r2SCAN+rVV10 predicts that YSn2O3Cl (P4/nmm) has a total magnetic moment per atom of 0.0 μ_B/atom.

r2SCAN+rVV10 predicts that Tl2WO4 (Fddd) has an E_f of -1.7 eV/atom. Measurements on Tl2WO4 (phase not stated) find a formation enthalpy of -1159 kJ/mol (298 K).